| formula | case | functional | remark | d_NN(Be–C) [Å] | spring constant for stretching between beryllium and the closest carbon atom [eV/Å²] | d(Be–C) for the 2nd–4th nearest C atoms [Å] | Be–C stretching force constant for the 2nd to 4th nearest C atoms [eV/Å²] |
|---|---|---|---|---|---|---|---|
| diamond (carbon) | substitutional Be, q = +1, 3 unpaired spins | HSE06 hybrid DFT | from a small supercell, whose images affect the defect strongly | 1.69 | 14.6 | 1.70 | 11.1 |